Task: estimate the PBEsol on rescaled r2SCAN geometries result for an extra O atom in amorphous Ta50C25N25 (mean over cells, without zero-point energy) (remark: not checked against measurements; a saddle's energy may be too low, if the glass itself settled; for H in metallic glasses such barriers are mostly above the measured ones; a learned potential made the glass).
Answer: permeability activation energy EΦ per atom referenced to ³O2(g) -1.39 eV

Task: estimate the DFT (r2SCAN) result for one carbon atom introduced into the amorphous Ti42Si8N50 structure (in one cell, at the highest saddle of the easiest endless path, with nearby atoms N 1.86, Ti 1.98, Ti 2.00, Ti 2.10, Ti 2.50 Å away, without zero-point energy) (remark: not checked against measurements; the glass itself settled at a saddle, which makes this unsure; for H in metallic glasses such barriers are mostly above the measured ones; a learned potential made the glass).
Answer: activation energy of permeation (per atom, from diamond) 3.18 eV and Ea for diffusion 3.47 eV

Q: What does RPBE on rescaled r2SCAN geometries give for one carbon atom introduced into the amorphous TiSi structure (in one cell, at the highest saddle of the easiest endless path, with nearby atoms Si 1.89, Ti 1.99, Ti 2.00, Ti 2.08 Å away, without zero-point energy) (remark: not checked against measurements; for H in metallic glasses such barriers are mostly above the measured ones; a learned potential made the glass)?
A: The activation energy of permeation (per atom, from diamond) is 1.48 eV and the Ea for diffusion is 2.00 eV.

Q: What does RPBE on rescaled r2SCAN geometries give for an extra O atom in amorphous Al60Ti40 (in one cell, at the highest saddle of the easiest endless path, with nearby atoms Al 1.89, Ti 2.00, Ti 2.00, Al 2.04 Å away, without zero-point energy) (remark: not checked against measurements; for H in metallic glasses such barriers are mostly above the measured ones; a learned potential made the glass)?
A: The permeability activation energy EΦ per atom referenced to ³O2(g) is -2.40 eV and the Ea for diffusion is 1.69 eV.

Task: estimate the PBEsol on rescaled r2SCAN geometries result for one carbon atom introduced into the amorphous Ta4N5 structure (mean over cells, without zero-point energy) (remark: not checked against measurements; for H in metallic glasses such barriers are mostly above the measured ones; a learned potential made the glass).
Answer: activation energy of permeation (per atom, from diamond) 3.32 eV

Task: estimate the RPBE on rescaled r2SCAN geometries result for one fluorine atom introduced into the amorphous Ta2N structure (in one cell, at the highest saddle of the easiest endless path, with nearby atoms Ta 2.03, Ta 2.08, Ta 2.27, N 2.31 Å away, without zero-point energy) (remark: not checked against measurements; a cell of the glass isn't fully settled; for H in metallic glasses such barriers are mostly above the measured ones; a learned potential made the glass).
Answer: Ea,perm (per atom, vs. F2 gas) -0.55 eV

Q: What does RPBE on rescaled r2SCAN geometries give for an extra H atom in amorphous W2N (in one cell, at the highest saddle of the easiest endless path, with nearby atoms W 1.77, W 1.90, W 1.91, W 2.24 Å away, without zero-point energy) (remark: not checked against measurements; for H in metallic glasses such barriers are mostly above the measured ones; a learned potential made the glass)?
A: The Ea,perm (per atom, vs. H2 gas) is 0.81 eV and the Ea for diffusion is 0.96 eV.

Q: What does PBEsol on rescaled r2SCAN geometries give for one oxygen atom introduced into the amorphous Mo2C structure (in one cell, at the highest saddle of the easiest endless path, with nearby atoms Mo 1.94, Mo 1.94, Mo 2.01 Å away, without zero-point energy) (remark: not checked against measurements; for H in metallic glasses such barriers are mostly above the measured ones; a learned potential made the glass)?
A: The permeability activation energy EΦ per atom referenced to ³O2(g) is -0.15 eV and the Ea for diffusion is 2.58 eV.

Task: estimate the PBEsol on rescaled r2SCAN geometries result for one nitrogen atom introduced into the amorphous MoN structure (mean over cells, without zero-point energy) (remark: not checked against measurements; the glass itself settled at a saddle, which makes this unsure; one hop may have a higher saddle; the chain of hops may not join up in DFT; leaves out a cell with no converged saddle; exchange with the host's own atoms wasn't searched, and may be easier; for H in metallic glasses such barriers are mostly above the measured ones; a learned potential made the glass).
Answer: Ea,perm (per atom, vs. N2 gas) 1.69 eV

Q: What does RPBE on rescaled r2SCAN geometries give for one hydrogen atom introduced into the amorphous WN structure (in one cell, at the highest saddle of the easiest endless path, with nearby atoms W 1.76, W 1.79, W 1.84, N 2.00 Å away, without zero-point energy) (remark: not checked against measurements; for H in metallic glasses such barriers are mostly above the measured ones; a learned potential made the glass)?
A: The Ea,perm (per atom, vs. H2 gas) is 1.58 eV and the Ea for diffusion is 1.64 eV.

Q: What does DFT (r2SCAN) give for an extra H atom in amorphous Pd78Cu6Si16 (in one cell, at the highest saddle of the easiest endless path, with nearby atoms Cu 1.67, Pd 1.70, Pd 1.76 Å away, without zero-point energy) (remark: this method missed its lab check on diffusion barriers; for H in metallic glasses such barriers are mostly above the measured ones; a learned potential made the glass)?
A: The Ea,perm (per atom, vs. H2 gas) is 0.08 eV and the Ea for diffusion is 0.30 eV.

Q: What does PBEsol on rescaled r2SCAN geometries give for one fluorine atom introduced into the amorphous Ti35Al15N50 structure (in one cell, at the highest saddle of the easiest endless path, with nearby atoms Ti 2.00, Al 2.27, N 2.28 Å away, without zero-point energy) (remark: not checked against measurements; for H in metallic glasses such barriers are mostly above the measured ones; a learned potential made the glass)?
A: The Ea,perm (per atom, vs. F2 gas) is -2.16 eV.

Q: What does PBEsol on rescaled r2SCAN geometries give for an extra O atom in amorphous Ir45Ta55 (mean over cells, without zero-point energy) (remark: not checked against measurements; for H in metallic glasses such barriers are mostly above the measured ones; a learned potential made the glass)?
A: The permeability activation energy EΦ per atom referenced to ³O2(g) is -1.54 eV.

Task: estimate the RPBE on rescaled r2SCAN geometries result for one fluorine atom introduced into the amorphous Ta4N5 structure (in one cell, at the highest saddle of the easiest endless path, with nearby atoms Ta 2.18, Ta 2.21, N 2.29, N 2.42, N 2.43 Å away, without zero-point energy) (remark: not checked against measurements; for H in metallic glasses such barriers are mostly above the measured ones; a learned potential made the glass).
Answer: Ea,perm (per atom, vs. F2 gas) -0.57 eV

Task: estimate the RPBE on rescaled r2SCAN geometries result for an extra O atom in amorphous Ru50Ta50 (in one cell, at the highest saddle of the easiest endless path, with nearby atoms Ta 2.00, Ta 2.04, Ru 2.10 Å away, without zero-point energy) (remark: not checked against measurements; for H in metallic glasses such barriers are mostly above the measured ones; a learned potential made the glass).
Answer: permeability activation energy EΦ per atom referenced to ³O2(g) -1.22 eV and Ea for diffusion 1.60 eV

Task: estimate the PBEsol on rescaled r2SCAN geometries result for one oxygen atom introduced into the amorphous Ta50N32O18 structure (mean over cells, without zero-point energy) (remark: not checked against measurements; the chain of hops may not join up in DFT; exchange with the host's own atoms wasn't searched, and may be easier; for H in metallic glasses such barriers are mostly above the measured ones; a learned potential made the glass).
Answer: permeability activation energy EΦ per atom referenced to ³O2(g) -1.66 eV and Ea for diffusion 2.49 eV

Task: estimate the RPBE on rescaled r2SCAN geometries result for one oxygen atom introduced into the amorphous WSi2 structure (mean over cells, without zero-point energy) (remark: not checked against measurements; for H in metallic glasses such barriers are mostly above the measured ones; a learned potential made the glass).
Answer: permeability activation energy EΦ per atom referenced to ³O2(g) -0.15 eV